{"compound": "PbSiAs2", "space_group": "#160", "method": "DFT (LDA)", "lowest optical phonon at the zone centre (negative if imaginary) [cm⁻¹]": 46.22}
{"compound": "4H-GeC", "space_group": "P63mc", "system": "-1% biaxial strain in the (0001) plane", "method": "DFT (r2SCAN)", "lowest optical phonon at the zone centre (negative if imaginary) [cm⁻¹]": 119.2}
{"compound": "Cd3Mg3SSe5", "space_group": "P3m1", "method": "DFT (PBEsol)", "lowest optical phonon at the zone centre (negative if imaginary) [cm⁻¹]": 22.39}
{"compound": "WS2", "system": "2D form, +2% biaxial strain in its plane", "method": "SevenNet-0 (machine-learned potential)", "lowest optical phonon at the zone centre (negative if imaginary) [cm⁻¹]": 208.1}
{"compound": "VCrN2", "space_group": "#194", "method": "PET-OMat-S (machine-learned potential)", "lowest optical phonon at the zone centre (negative if imaginary) [cm⁻¹]": 159.9}
{"compound": "Bi2Te2S", "space_group": "#166", "method": "r2SCAN+rVV10", "lowest optical phonon at the zone centre (negative if imaginary) [cm⁻¹]": 36.65}
{"compound": "Mg3GeO4", "space_group": "Cmmm", "method": "MACE-MPA-0 (machine-learned potential)", "lowest optical phonon at the zone centre (negative if imaginary) [cm⁻¹]": -80.52}
{"compound": "Ge2SiC", "space_group": "#25", "method": "DFT (PBE)", "lowest optical phonon at the zone centre (negative if imaginary) [cm⁻¹]": 129.3}
{"compound": "Bi3As", "space_group": "#8", "method": "PET-OMat-S (machine-learned potential)", "lowest optical phonon at the zone centre (negative if imaginary) [cm⁻¹]": 48.69}
{"compound": "ordered Sn1.5Ge0.5C", "space_group": "#8", "method": "PET-OMat-S (machine-learned potential)", "lowest optical phonon at the zone centre (negative if imaginary) [cm⁻¹]": 40.46}
{"compound": "Li2MnO2", "space_group": "#164", "system": "+0.5% uniaxial strain along [0001]", "method": "SevenNet-l3i5 (machine-learned potential)", "lowest optical phonon at the zone centre (negative if imaginary) [cm⁻¹]": 191.7}
{"compound": "Pb2CdI6", "space_group": "#156", "method": "SevenNet-l3i5+D3(BJ) (machine-learned potential)", "lowest optical phonon at the zone centre (negative if imaginary) [cm⁻¹]": 10.37}
{"compound": "SiGe", "space_group": "P-3m1", "system": "-4.5% uniaxial strain along [0001]", "method": "DFT (PBEsol)", "lowest optical phonon at the zone centre (negative if imaginary) [cm⁻¹]": 53.51}
{"compound": "ordered Sn0.5Ge0.5Se", "space_group": "#6", "method": "PET-OMat-S (machine-learned potential)", "lowest optical phonon at the zone centre (negative if imaginary) [cm⁻¹]": 52.84}
{"compound": "HgCdSe2", "space_group": "P3m1", "system": "at 3 GPa", "method": "DFT (PBE)", "lowest optical phonon at the zone centre (negative if imaginary) [cm⁻¹]": 20.67}
{"compound": "Ti3SiS8", "space_group": "#166", "method": "PET-OMAD-S (machine-learned potential)", "lowest optical phonon at the zone centre (negative if imaginary) [cm⁻¹]": 72.78}
{"compound": "NiSi", "space_group": "#59", "system": "+2.4% uniaxial strain along [010], other dimensions held", "method": "MACE-MPA-0 (machine-learned potential)", "remark": "doubtful: it relaxed to a cell whose proportions differ from the given one's by over 8%", "lowest optical phonon at the zone centre (negative if imaginary) [cm⁻¹]": 146.4}
{"compound": "MgHg3Ti2Se8", "space_group": "#5", "method": "PET-OMAD-S+D3(BJ) (machine-learned potential)", "lowest optical phonon at the zone centre (negative if imaginary) [cm⁻¹]": 17.03}
{"compound": "In3GaSe4", "space_group": "Cmmm", "method": "DFT (r2SCAN)", "lowest optical phonon at the zone centre (negative if imaginary) [cm⁻¹]": 50.30}
{"compound": "HfGeSi4N8", "space_group": "#160", "method": "GFN1-xTB (tight binding)", "lowest optical phonon at the zone centre (negative if imaginary) [cm⁻¹]": 132.4}
{"compound": "Bi2FeInO6", "space_group": "#146", "method": "MACE-MPA-0 (machine-learned potential)", "lowest optical phonon at the zone centre (negative if imaginary) [cm⁻¹]": 81.32}
{"compound": "In5AlAs4N2", "space_group": "Pmm2", "method": "SevenNet-l3i5 (machine-learned potential)", "lowest optical phonon at the zone centre (negative if imaginary) [cm⁻¹]": 34.81}
{"compound": "ZrS2", "system": "2D form, -1% biaxial strain in its plane", "method": "DFT (PBEsol)", "lowest optical phonon at the zone centre (negative if imaginary) [cm⁻¹]": 159.9}
{"compound": "cubic perovskite KNiF3", "system": "+1.5% biaxial strain in the (001) plane, other dimensions held", "method": "DFT (PBE)", "remark": "not the ground state", "lowest optical phonon at the zone centre (negative if imaginary) [cm⁻¹]": 116.0}